Computed values

Formula  Symmetry  Case  Method  Remark  Theoretical bandgap energy [eV]
LiHfS₂  Fd3̄m, cubic  -  r2SCAN meta-GGA  -  0.00
AlGe₂As  I4̄2d, tetragonal  -  HSE06 hybrid DFT  -  0.83
Ca₃Ta₂Nb₄O₁₂  Pmm2, orthorhombic  -  HSE06 hybrid DFT  -  2.07
Rb₃SbF₆  P2₁/c, monoclinic  -  HSE06 hybrid DFT  -  5.40
MgNb₆O₁₆  Pm, monoclinic  -  HSE06 hybrid DFT  -  3.10
ZnGeO3  Pnma  -  HSE06 hybrid DFT  -  3.97
PbHfSe₃  Pnma, orthorhombic  -  HSE06 hybrid DFT  -  1.57
Tb₄FeCr₃O₁₂  P2₁/c, monoclinic  -  HSE06 hybrid DFT  4f levels left out  3.40
Zn2SnGeN4  Pc  -  r²SCANh  -  2.06
CaMg₂WN₄  Pmn2₁, orthorhombic  -  HSE06 hybrid DFT  -  4.39
ordered Sn₀.₂Ge₀.₈Te  Cm, monoclinic  -  r²SCAN+rVV10  -  0.40
Zn₃Ge₂As₄P₂H₄  I4̄2d, tetragonal  -  r²SCANh  -  1.94
BaGa₄O₇  C2/c, monoclinic  -  HSE06 hybrid DFT  -  4.25
Ge₅Te₆  Cc, monoclinic  -  HSE06 hybrid DFT  -  0.59
AlTiBO₅  P2₁/c, monoclinic  no spin  r²SCAN+U  -  3.48
Ba₂SrWO₆  I4/m, tetragonal  -  HSE06 hybrid DFT  -  4.44